| Crystal | System | Theory | Remark | Energy of the segregated solute minus that of the solute on a substitutional site in bulk Mo [eV] |
|---|---|---|---|---|
| Al at the Σ17 (530)[001] symmetric tilt grain boundary in bcc Mo | substituting for Mo 3.6 Å from the boundary plane, one solute atom per 0.87 nm² | r²SCAN | this method missed its lab check | 0.14 |